First-principles data

According to ωB97M-V//ωB97X-D3(BJ), the gas-phase dissociation HfF2(NH2) → HfF(NH2) + F (remark: not checked against measurements; the spin-orbit correction may lower a closed shell slightly too much) has a bond cleavage energy at 0 K of 6.64 eV.
According to r2SCAN-D4//ωB97X-D3(BJ), GeCl3(OH) → GeCl2(OH) + Cl (gas phase) (remark: not checked against measurements) has a bond cleavage energy at 0 K of 3.78 eV.
At the B2GP-PLYP-D3(BJ)//ωB97X-D3(BJ) level, vapor-phase TiCl3(NH2) splitting into neutral TiCl3 and NH2 fragments (remark: not checked against measurements) shows a bond cleavage energy at 0 K of 3.51 eV.
At the r2SCAN-D4//ωB97X-D3(BJ) level, the gas-phase dissociation ZnEt2(OMe2) → ZnEt2 + Me2O (remark: not checked against measurements) shows a bond cleavage energy at 0 K of 0.28 eV.
At the ωB97M-V//ωB97X-D3(BJ) level, the gas-phase dissociation Al(OEt)3 → Al(OEt)2 + OEt (remark: not checked against measurements; a structure keeps a stray imaginary mode) shows a bond cleavage energy at 0 K of 4.94 eV.
According to r2SCAN-D4//ωB97X-D3(BJ), CHFBr → CFBr + H (gas phase) (remark: not checked against measurements) has a bond cleavage energy at 0 K of 3.39 eV.
According to ωB97M-V//ωB97X-D3(BJ), the gas-phase dissociation Zr(OEt) → Zr + OEt (remark: not checked against measurements; an atom's spin-orbit lowering may be too small; a structure keeps a stray imaginary mode) has a bond cleavage energy at 0 K of 4.72 eV.
At the CCSD(T)//ωB97X-D3(BJ) level, WSCl4 → WCl4 + S (gas phase) (remark: not checked against measurements; some of this molecule's thresholds have a large triples correction) shows a bond cleavage energy at 0 K of 4.10 eV.
According to ωB97M-V//ωB97X-D3(BJ), the gas-phase dissociation Li(allyl) → Li + allyl (remark: not checked against measurements) has a bond cleavage energy at 0 K of 2.22 eV.
According to B2GP-PLYP-D3(BJ)//ωB97X-D3(BJ), vapor-phase SeO2(OH)2 splitting into neutral SeO2(OH) and OH fragments (remark: not checked against measurements) has a bond cleavage energy at 0 K of 2.77 eV.
At the r2SCAN-D4//ωB97X-D3(BJ) level, the gas-phase dissociation InF3(SMe2) → InF3 + Me2S (remark: not checked against measurements) shows a bond cleavage energy at 0 K of 1.36 eV.
At the B2GP-PLYP-D3(BJ)//ωB97X-D3(BJ) level, the gas-phase dissociation n-Si4H10 → SiH3SiHSiH2SiH3 + H (parent molecule: tetrasilane) (remark: not checked against measurements) shows a bond cleavage energy at 0 K of 3.55 eV.
At the B2GP-PLYP-D3(BJ)//ωB97X-D3(BJ) level, the gas-phase dissociation IrCp(C2H4)(CO) → Ir(C2H4)(CO) + Cp (remark: not checked against measurements) shows a bond cleavage energy at 0 K of 4.42 eV.
At the B2GP-PLYP-D3(BJ)//ωB97X-D3(BJ) level, the gas-phase dissociation Si2 → Si + Si (parent molecule: disilicon) (remark: not checked against measurements) shows a bond cleavage energy at 0 K of 3.20 eV.
According to CCSD(T)//ωB97X-D3(BJ), AlHFCl → AlHF + Cl (gas phase) (remark: not checked against measurements) has a bond cleavage energy at 0 K of 5.10 eV.
According to CCSD(T)//ωB97X-D3(BJ), the gas-phase dissociation MgCl(NMe2) → MgCl + NMe2 (remark: not checked against measurements) has a bond cleavage energy at 0 K of 2.94 eV.